Simulation summary

With WC, we obtain for a slab cut parallel to the (101) plane of Ta2Al (t ≈ 10 Å, outermost Al atoms replaced with Ga) a work function of 4.18 eV.

With GGA-PBEsol, we obtain for a slab cut parallel to the (10-10) plane of Au5Ag (film thickness ca. 9 Å, Miller–Bravais indices {11-20} in the hexagonal parent, Mg substitution at the outermost Au positions) a work function of 3.27 eV.

Calculations on Pd7CuP2(100) [No. 139] (3.9 Å slab) with GGA-PBEsol yield a work function of 4.80 eV.

Calculations on TaVSi(100) [No. 129] (12.3 Å slab) with GGA-PBEsol yield a work function of 4.45 eV.

With GGA-PBEsol, we obtain for Pd8Cu2In(100) [No. 12] (13.2 Å slab) a work function of 4.89 eV.

With MS0, we obtain for Sb substituting for Se in a sheet of In2S2Se (25% Sb) (remark: doubtful) a work function of 6.05 eV.

Calculations on molybdenum(III) oxide(11-20) [No. 167] (9.3 Å slab) with GGA-PBEsol yield a work function of 4.18 eV.

Calculations on SrMg2PtGe(100) [No. 107] (6.6 Å slab) with GGA-PBEsol yield a work function of 3.34 eV.